At the HISS level, a Se vacancy with added H near the interface of amorphous HfO2 on monolayer WSe2 (distance to interface 1 = 1.6 Å, in 1L-WSe2) (remark: one site in one model; shallow levels aren't counted; the passivant doesn't stay bonded at the defect; its depth differs with its charge) shows a stable charge with the Fermi level at the VBM of monolayer WSe2 of 1 e and a stable charge with the Fermi level at the CBM of monolayer WSe2 of -2 e.